Computed values

[DD-PBE0 on HSE06 geometries] BN (F-43m), Mg on B's site next to a vacancy of N, charge +1, spin 1/2, about C3v symmetry, nucleus: B with 4 N at 1.55 to 1.57 Å, 2.56 Å from the atom with the most spin, mean of 3 alike: isotropic ¹¹B hyperfine coupling a = 2.36 MHz, axial ¹¹B hyperfine coupling b (A∥ = a + 2b) = 0.73 MHz, net spin on the atom (in its Voronoi cell) = 0.003 electrons